| crystal | system | method | remark | Al 2p3/2 CLS (ref. Al bonded to 3 C in TMAl gas) [eV] | core-hole screening contribution to the Al 2p3/2 BE shift, referenced to Al bonded to 3 C in gaseous Al(CH3)3 [eV] |
|---|---|---|---|---|---|
| hydroxyl-terminated hexagonal La2O3(0001) with a surface OH density of 10.0 nm⁻² | Al atom (in CH4AlO; bonded to O and C, and to 2 O of the surface) of the adsorbed product of the step O-AlMe2* + H2O → O-AlMe(OH)* + CH4 (earlier: AlMe3 monomer binds at O-H and loses Me as CH4), at a coverage of 0.83/nm² | r²SCAN ΔSCF on r²SCAN+rVV10 geometries | not checked against measurements; one of several forms of this termination; the surface is metastable, as it has a lower form; the product may have lower forms; a little less sure, as it converged slowly | -2.34 | -1.14 |